DFT results

harmonic transition-state theory on r²SCAN+rVV10//rev-vdW-DF2 predicts that the reaction SiCl* → Cl* + Si* on Si-terminated tetragonal WSi2(112) precovered with 12.1 O per nm² (1.24 nm² of surface per periodic cell) (remark: the same calculation in rev-vdW-DF2 missed its lab check on clean surfaces' barriers; the surface itself rearranges; the layer rearranges into a higher form than its reference, and a lower one may exist; the barrier may be far too high, as the path may not begin at the reactant's lowest pose; the saddle has no imaginary mode on a rigid slab; may include a further rebuilding of the surface; the products may have a lower form, or attract) has a log10(k_rev/s⁻¹) at 300 °C, per site at unit coverages of 2.1.
harmonic transition-state theory on RPBE//rev-vdW-DF2 gives the reaction ZnI* → Zn* + I* on Mo(110) a log10(k_rev/s⁻¹) at 300 °C, per site at unit coverages of 10.0.
harmonic transition-state theory on optB88-vdW//rev-vdW-DF2 gives the reaction Al(N(CH3)2)3Cl* → Al(N(CH3)2)3* + Cl* on Al/Cu-terminated θ-CuAl2(101) (remark: the same calculation in rev-vdW-DF2 missed its lab check on barriers) a log10(k_rev/s⁻¹) at 300 °C, per site at unit coverages of 4.6.
harmonic transition-state theory on rev-vdW-DF2 gives SiFN(CH3)2* → SiN(CH3)2* + F* on Co/Si-terminated CoSi2(110) (remark: this method missed its lab check on barriers) a log10(k_rev/s⁻¹) at 300 °C, per site at unit coverages of 5.0.
harmonic transition-state theory on rev-vdW-DF2 gives the reaction SiH4* + I* → SiH3* + HI* on Si-terminated TaSi2(10-12) precovered with 6.5 I per nm² (1.53 nm² cell) (remark: this method missed its lab check on clean surfaces' barriers; the surface itself rearranges; an adsorbed state may be short-lived; the layer rearranges into a higher form than its reference, and a lower one may exist; the barrier may be far too high, as the path may not begin at the reactant's lowest pose; the search may have missed a lower arrangement of the layer) a log10(k_rev/s⁻¹) at 300 °C, per site at unit coverages of 5.5.
harmonic transition-state theory on optB88-vdW//rev-vdW-DF2 predicts that dissociation of adsorbed AlI4 into AlI3* and I* on Al-terminated Al3Ti(110) (remark: the same calculation in rev-vdW-DF2 missed its lab check on barriers) has a log10(k_rev/s⁻¹) at 300 °C, per site at unit coverages of -0.6.
harmonic transition-state theory on optB88-vdW//rev-vdW-DF2 gives the reaction CH3CHCH2* → CH2CHCH2* + H* on Al/Co-terminated CoAl(110) precovered with 6.6 AlCl per nm² (0.91 nm² cell) (remark: the same calculation in rev-vdW-DF2 missed its lab check on clean surfaces' barriers; an adsorbed state may be short-lived; the layer rearranges into a higher form than its reference, and a lower one may exist) a log10(k_rev/s⁻¹) at 300 °C, per site at unit coverages of 1.3.
harmonic transition-state theory on rev-vdW-DF2 gives the reaction SiH2Cl2* → SiH2Cl* + Cl* on Si-terminated MnP-type RhSi(011) (axes b < a < c) precovered with 12.6 Si per nm² (1.58 nm² of surface per periodic cell) (remark: this method missed its lab check on clean surfaces' barriers; the surface itself rearranges; the search may have missed a lower arrangement of the layer) a log10(k_rev/s⁻¹) at 300 °C, per site at unit coverages of 0.7.
harmonic transition-state theory on RPBE//rev-vdW-DF2 gives the reaction SiHCl3* → SiHCl2* + Cl* on Co/Si-terminated CoSi(100) precovered with 1.9 (Cp) per nm² (1.56 nm² cell) (remark: DFT didn't follow the whole path) a log10(k_rev/s⁻¹) at 300 °C, per site at unit coverages of 0.0.
harmonic transition-state theory on rev-vdW-DF2 gives the reaction Zn(C2H5)2* → Zn(C2H5)* + C2H5* on Co(0001) (remark: this method missed its lab check on barriers; it probably has a faster way to split; no saddle, as the path falls straight to the products; a reactant or product has no intact minimum) a log10(k_rev/s⁻¹) at 300 °C, per site at unit coverages of 2.1.
harmonic transition-state theory on optB88-vdW//rev-vdW-DF2 gives the elementary step Si3H8* → SiH3SiH2* + SiH3* over the Si termination of NiSi2(111) in the presence of preadsorbed chlorine (8.7 atoms/nm²) (1.15 nm² of surface per periodic cell) (remark: the same calculation in rev-vdW-DF2 missed its lab check on clean surfaces' barriers; the surface itself rearranges; the layer rearranges into a higher form than its reference, and a lower one may exist; an adsorbed state may be short-lived; no saddle, and the path may rise further) a log10(k_rev/s⁻¹) at 300 °C, per site at unit coverages of 4.9.
harmonic transition-state theory on r²SCAN+rVV10//rev-vdW-DF2 predicts that the reaction SiH4* + Cl* → SiH3* + HCl* on Si-terminated PtSi(011) (axes b < a < c) precovered with 6.3 Cl per nm² (1.58 nm² of surface per periodic cell) (remark: the same calculation in rev-vdW-DF2 missed its lab check on clean surfaces' barriers; the surface itself rearranges; only an estimate, as no saddle converged) has a log10(k_rev/s⁻¹) at 300 °C, per site at unit coverages of 4.1.